Simulation summary

With r²SCAN+rVV10 on rev-vdW-DF2 geometries, we obtain for an ordered monolayer of the sulfonic acid C12H26O3S (R-SO3H → RSO3* + H*, R = dodecyl, H* on a surface anion) on bare Cu2O(111) surface (coverage 3.23 molecules nm⁻², 1 per surface cell) (remark: this kind of calculation missed its lab check; such changes were mostly too negative; a non-stoichiometric surface may be more stable; includes a rearrangement of the surface) a surface-dipole contribution to the work function change on coating (vacuum-level step, no band bending) of -0.99 eV.

With r²SCAN+rVV10 on rev-vdW-DF2 geometries, we obtain for an ordered monolayer of the amine C12H27N (R-NH2 → RNH2*, R = dodecyl) on bare TiN(100) surface (coverage 4.48 molecules nm⁻², 2 per surface cell) (remark: this kind of calculation missed its lab check; such changes were mostly too negative) a work function shift relative to the uncoated surface of -1.84 eV.

With optB88-vdW on rev-vdW-DF2 geometries, we obtain for an ordered monolayer of the alkyne C20H38 (Si-H* + R-C≡CH → Si-CH=CHR*, R = octadecyl) on Si(111), with one H on each top Si atom (5.21 molecules per nm², 2 per cell) (remark: this kind of calculation missed its lab check; such changes were mostly too negative) a surface-dipole contribution to the work function change on coating (vacuum-level step, no band bending) of -1.14 eV.

With r²SCAN+rVV10 on rev-vdW-DF2 geometries, we obtain for an ordered monolayer of the silanetriol C10H7F17O3Si (O-H* + R-Si(OH)3 → O-Si(OH)2R* + H2O, R = 1H,1H,2H,2H-perfluorodecyl) on hydroxylated α-Al2O3(0001) surface with 15.3 bridging OH groups per nm² (coverage 3.41 molecules nm⁻², 2 per surface cell) (remark: this kind of calculation missed its lab check; such changes were mostly too negative; the silanes aren't cross-linked) a surface-dipole contribution to the work function change on coating (vacuum-level step, no band bending) of 1.77 eV.

With optB88-vdW on rev-vdW-DF2 geometries, we obtain for an ordered monolayer of the thiol C12H23F3S (R-SH → RS* + ½ H2, R = 12,12,12-trifluorododecyl) on bare Cu(100) substrate (coverage 4.51 molecules nm⁻², 2 per surface cell) (remark: this kind of calculation missed its lab check; without the metal adatoms that real thiolates bind; such changes were mostly too negative; noisy by about 0.05 eV) a work function shift relative to the uncoated surface of 0.27 eV.

Calculations on an ordered monolayer of the thiol C4H10S (R-SH → RS* + ½ H2, R = butyl) on bare Ag(111) substrate (coverage 5.56 molecules nm⁻², 2 per surface cell) with optB88-vdW on rev-vdW-DF2 geometries (remark: this kind of calculation missed its lab check; without the metal adatoms that real thiolates bind; such changes were mostly too negative; noisy by about 0.05 eV) yield a work function shift relative to the uncoated surface of -0.91 eV.

Calculations on an ordered monolayer of the phosphonic acid C4H11O3P (R-PO(OH)2 → RPO3H* + ½ H2, R = butyl) on bare W(110) (3.54 molecules per nm², 1 per cell) with BEEF-vdW on rev-vdW-DF2 geometries (remark: this kind of calculation missed its lab check; such changes were mostly too negative) yield a work function shift relative to the uncoated surface of -2.16 eV.

With optB88-vdW on rev-vdW-DF2 geometries, we obtain for an ordered monolayer of the phosphonic acid C18H39O3P (R-PO(OH)2 → RPO3H* + H*, R = octadecyl, H* on a surface anion) on bare rutile SnO2(110) (3.11 molecules per nm², 2 per cell) (remark: this kind of calculation missed its lab check; sensitive to the slab's thickness; such changes were mostly too negative; a proton has passed between the heads, so the equation gives their average form) a surface-dipole contribution to the work function change on coating (vacuum-level step, no band bending) of -1.49 eV.

With r²SCAN+rVV10 on rev-vdW-DF2 geometries, we obtain for an ordered monolayer of the thiol C12H10S (R-SH → RS* + ½ H2, R = biphenyl-4-yl) on bare Mo(110) substrate (coverage 4.77 molecules nm⁻², 2 per surface cell) (remark: this kind of calculation missed its lab check; such changes were mostly too negative) a work function shift relative to the uncoated surface of -1.71 eV.

With rev-vdW-DF2, we obtain for an ordered monolayer of the phosphonic acid C4H11O3P (R-PO(OH)2 → RPO3* + H2, R = butyl) on bare Ru(0001) substrate (coverage 3.97 molecules nm⁻², 1 per surface cell) (remark: this kind of calculation missed its lab check; such changes were mostly too negative) a work function shift relative to the uncoated surface of -1.21 eV.

With optB88-vdW on rev-vdW-DF2 geometries, we obtain for an ordered monolayer of the phosphonic acid C11H25O4P (R-PO(OH)2 → RPO3H* + H*, R = 11-hydroxyundecyl, H* on a surface anion) on clean TiO2 anatase (101) (coverage 3.45 molecules nm⁻², 2 per surface cell) (remark: this kind of calculation missed its lab check; such changes were mostly too negative) a surface-dipole contribution to the work function change on coating (vacuum-level step, no band bending) of -1.66 eV.

Calculations on an ordered monolayer of the phosphonic acid C11H25O4P (R-PO(OH)2 → RPO3H* + H*, R = 11-hydroxyundecyl, H* on a surface anion) on clean monoclinic WO3(001) (coverage 1.84 molecules nm⁻², 1 per surface cell) with rev-vdW-DF2 (remark: this kind of calculation missed its lab check; such changes were mostly too negative; protons moved, so the layer isn't quite the equation's product) yield a surface-dipole contribution to the work function change on coating (vacuum-level step, no band bending) of -0.70 eV.